With PBEsol + Boltzmann transport with a constant mean free path, we obtain for AgSb3Zr5 (P63/mcm) (cell and coordinates from the r²SCAN meta-GGA) (remark: the same calculation in r2SCAN missed its lab check; so anisotropic that a polycrystal's value can lie far from the mean) an apparent carrier concentration from the magnitude of the mean Hall coefficient at 295 K of 0.681 ×10²² cm⁻³ and a Hall mobility at 295 K divided by the mean free path in nm of 3.69 cm²/(V s).
Calculations on TiP-type HfP (cell and coordinates from the r²SCAN meta-GGA) with r2SCAN + Boltzmann transport with a constant mean free path (remark: this method missed its lab check) yield an apparent carrier concentration from the magnitude of the mean Hall coefficient at 295 K of 0.613 ×10²² cm⁻³ and a Hall mobility at 295 K divided by the mean free path in nm of 4.02 cm²/(V s).
With LAK + Boltzmann transport with a constant mean free path, we obtain for LaAl (Cmcm) (r2SCAN structure, axes c < b < a) (remark: the same calculation in r2SCAN missed its lab check; so anisotropic that a polycrystal's value can lie far from the mean) an apparent carrier concentration from the magnitude of the mean Hall coefficient at 295 K of 1.52 ×10²² cm⁻³ and a Hall mobility at 295 K divided by the mean free path in nm of 1.09 cm²/(V s).
With PBEsol + Boltzmann transport with a constant mean free path, we obtain for CaCu4P2 (P42/mnm) (cell and coordinates from the r²SCAN meta-GGA) (remark: the same calculation in r2SCAN missed its lab check; so anisotropic that a polycrystal's value can lie far from the mean) an apparent carrier concentration from the magnitude of the mean Hall coefficient at 295 K of 1.05 ×10²² cm⁻³ and a Hall mobility at 295 K divided by the mean free path in nm of 2.12 cm²/(V s).
Calculations on AsGa2Rh5 (Pbam) (r2SCAN-optimized geometry with lattice parameters c < a < b) with HSE06 + Boltzmann transport with a constant mean free path (remark: the same calculation in r2SCAN missed its lab check) yield an apparent carrier concentration from the magnitude of the mean Hall coefficient at 295 K of 6.10 ×10²² cm⁻³ and a Hall mobility at 295 K divided by the mean free path in nm of 0.545 cm²/(V s).
Calculations on B2Ir2Zn (I4/mmm) (cell and coordinates from the r²SCAN meta-GGA) with LAK + Boltzmann transport with a constant mean free path (remark: the same calculation in r2SCAN missed its lab check; so anisotropic that a polycrystal's value can lie far from the mean) yield an apparent carrier concentration from the magnitude of the mean Hall coefficient at 295 K of 0.489 ×10²² cm⁻³ and a Hall mobility at 295 K divided by the mean free path in nm of 3.25 cm²/(V s).
Calculations on AuCl3Cs (Pm-3m) (cell and coordinates from the r²SCAN meta-GGA) with r2SCAN + SOC + Boltzmann transport with a constant mean free path (remark: the same calculation in r2SCAN missed its lab check; without dispersion, so weakly bound layers or chains may lie too far apart) yield an apparent carrier concentration from the magnitude of the mean Hall coefficient at 295 K of 1.25 ×10²² cm⁻³ and a Hall mobility at 295 K divided by the mean free path in nm of 1.63 cm²/(V s).
With r2SCAN + Boltzmann transport with a constant mean free path, we obtain for C9La7Os4 (C2/m) (r2SCAN-optimized geometry with lattice parameters b < c < a) (remark: this method missed its lab check) an apparent carrier concentration from the magnitude of the mean Hall coefficient at 295 K of 0.659 ×10²² cm⁻³ and a Hall mobility at 295 K divided by the mean free path in nm of 1.53 cm²/(V s).
Calculations on GaSnSr (P63/mmc) (cell and coordinates from the r²SCAN meta-GGA) with PBEsol + Boltzmann transport with a constant mean free path (remark: the same calculation in r2SCAN missed its lab check; so anisotropic that a polycrystal's value can lie far from the mean) yield an apparent carrier concentration from the magnitude of the mean Hall coefficient at 295 K of 0.267 ×10²² cm⁻³ and a Hall mobility at 295 K divided by the mean free path in nm of 4.08 cm²/(V s).
Calculations on HfI3 (P63/mcm) (cell and coordinates from the r²SCAN meta-GGA) with r2SCAN + SOC + Boltzmann transport with a constant mean free path (remark: the same calculation in r2SCAN missed its lab check; without dispersion, so weakly bound layers or chains may lie too far apart; so anisotropic that a polycrystal's value can lie far from the mean) yield an apparent carrier concentration from the magnitude of the mean Hall coefficient at 295 K of 0.0618 ×10²² cm⁻³.
Calculations on Rh2Sb (Pnma) (r2SCAN structure, axes b < a < c) with r2SCAN + SOC + Boltzmann transport with a constant mean free path (remark: the same calculation in r2SCAN missed its lab check) yield an apparent carrier concentration from the magnitude of the mean Hall coefficient at 295 K of 1.38 ×10²² cm⁻³ and a Hall mobility at 295 K divided by the mean free path in nm of 2.00 cm²/(V s).
Calculations on ScPdGa (Pnma) (r2SCAN structure, axes b < a < c) with HSE06 + Boltzmann transport with a constant mean free path (remark: the same calculation in r2SCAN missed its lab check; so anisotropic that a polycrystal's value can lie far from the mean) yield an apparent carrier concentration from the magnitude of the mean Hall coefficient at 295 K of 6.99 ×10²² cm⁻³ and a Hall mobility at 295 K divided by the mean free path in nm of 0.664 cm²/(V s).